Computed values

Crystal & Symmetry & Method & Result \\
\hline
Cs2MnSnTe4 (cesium manganese tin telluride) & Fddd & r2SCAN+rVV10 shifted to the HSE06 gap & refractive index along the a axis at 589 nm 2.99; refractive index along the b axis at 589 nm 2.70; refractive index along the c axis at 589 nm 3.09 \\
C6H10Ba2O12S2 & P21/m & r2SCAN+rVV10 & hull distance 148 meV/atom; cohesive energy Ec 4.79 eV/atom; mass density 2.83 g/cc \\
Pb3Bi2Te6 (lead bismuth telluride) & R-3m & HSE06 hybrid DFT & calculated minimum direct band gap 1.00 eV; calculated Eg (with SOC) 0.00 eV \\
CrMgNiO9P2 & Pnma & r2SCAN+U shifted to the HSE06 gap & refractive index along the a axis at 589 nm 1.89; refractive index along the b axis at 589 nm 1.80; refractive index along the c axis at 589 nm 2.06 \\